Computed values

1. Sn₂MgO₃ (space group No. 62): DFT (r2SCAN) rms displacement along one axis at 0 K (Mg) 0.053 Å, rms displacement along one axis at 0 K (Sn) 0.037 Å, rms displacement along one axis at 0 K (O) 0.058 Å
2. Cr₂YSi₂ (space group No. 139): DFT (r2SCAN) rms displacement along one axis at 0 K (Y) 0.037 Å, rms displacement along one axis at 0 K (Cr) 0.042 Å, rms displacement along one axis at 0 K (Si) 0.048 Å
3. LaMnOSe2 (space group C2/m): DFT (r2SCAN) rms displacement along one axis at 0 K (La) 0.035 Å, rms displacement along one axis at 0 K (Mn) 0.044 Å, rms displacement along one axis at 0 K (O) 0.060 Å, rms displacement along one axis at 0 K (Se) 0.044 Å
4. FeCa₄O₅ (space group No. 12): r2SCAN+U rms displacement along one axis at 0 K (Ca) 0.044 Å, rms displacement along one axis at 0 K (Fe) 0.046 Å, rms displacement along one axis at 0 K (O) 0.058 Å
5. Ga₂HgSe₂ (space group No. 166): r2SCAN+rVV10 (remark: At 298 K the displacement of Hg is too large for harmonic theory to hold) rms displacement along one axis at 0 K (Hg) 0.073 Å, rms displacement along one axis at 0 K (Ga) 0.046 Å, rms displacement along one axis at 0 K (Se) 0.045 Å
6. BaAsSe₃ (space group No. 14): r2SCAN+rVV10 rms displacement along one axis at 0 K (Ba) 0.044 Å, rms displacement along one axis at 0 K (As) 0.042 Å, rms displacement along one axis at 0 K (Se) 0.049 Å
7. InAgGeSe₄ (space group No. 82): r2SCAN+rVV10 rms displacement along one axis at 0 K (Ag) 0.052 Å, rms displacement along one axis at 0 K (In) 0.043 Å, rms displacement along one axis at 0 K (Ge) 0.042 Å, rms displacement along one axis at 0 K (Se) 0.045 Å
8. Sn₇Ir₅ (space group No. 107): DFT (r2SCAN) rms displacement along one axis at 0 K (Ir) 0.030 Å, rms displacement along one axis at 0 K (Sn) 0.034 Å
9. Sr3PbNiO6 (space group R-3c): r2SCAN+U rms displacement along one axis at 0 K (Sr) 0.039 Å, rms displacement along one axis at 0 K (Pb) 0.028 Å, rms displacement along one axis at 0 K (Ni) 0.038 Å, rms displacement along one axis at 0 K (O) 0.058 Å
10. Zn₄SeS₃ (space group No. 160): DFT (r2SCAN) rms displacement along one axis at 0 K (Zn) 0.047 Å, rms displacement along one axis at 0 K (Se) 0.041 Å, rms displacement along one axis at 0 K (S) 0.049 Å
11. Na6PbO5 (space group I4mm): DFT (r2SCAN) rms displacement along one axis at 0 K (Na) 0.064 Å, rms displacement along one axis at 0 K (Pb) 0.029 Å, rms displacement along one axis at 0 K (O) 0.063 Å
12. Nb₃Ba₅O₃F₂₀ (space group No. 176): DFT (r2SCAN) rms displacement along one axis at 0 K (Ba) 0.040 Å, rms displacement along one axis at 0 K (Nb) 0.036 Å, rms displacement along one axis at 0 K (O) 0.066 Å, rms displacement along one axis at 0 K (F) 0.068 Å